compound	symmetry	case	functional	result
Mg4ZnSe5	R3m	under 1.5 GPa pressure	BLYP	volume per atom 26.3 A^3/atom
InGa5B2Sb8	R3m	-	r²SCAN	length of lattice vector a 4.223 Å; cell parameter along the c axis 83.51 Å; crystal density 5.636 g/cm³; mean nearest-neighbor separation 2.529 Å; shortest Ga nearest-neighbour distance 2.611 Å; maximum first-shell bond length around gallium 2.646 Å